compound, space group, functional, bulk modulus B [GPa]
HfN2Zn, "I-42d, No. 122", DFT (PBEsol), 154
BaO6PbZr2, "R3, No. 146", SevenNet-l3i5 (machine-learned potential), 67
Mo8V3, "C2/m, No. 12", SevenNet-l3i5 (machine-learned potential), 254
CoO6PbRu, "P312, No. 149", DFT (PBEsol), 90
Al2CaSi2Y, "C2/m, No. 12", DFT (PBEsol), 72
MgS2Sc, "R-3m, No. 166", DFT (PBEsol), 91
Ba2Mg2BiAsH2, P21/m, DFT (PBEsol), 34
Fe2CoNi3, Cmmm, DFT (PBEsol), 221
BiCaCu, "F-43m, No. 216", PET-MAD-S 1.6 (machine-learned potential), 49
Mg2NiY, "Cmcm, No. 63", SevenNet-l3i5 (machine-learned potential), 64
Mg2TeCl2, C2/m, rev-vdW-DF2, 27
B4CrFeNb4, "P4/m, No. 83", r2SCAN meta-GGA, 257
N2Zr3, "Immm, No. 71", DFT (PBEsol), 194
Ba3Pd2Ga2, Immm, DFT (PBEsol), 36
PdPt3W2, "Pmm2, No. 25", DFT (PBEsol), 310
IrNi5, "C2/m, No. 12", DFT (PBEsol), 243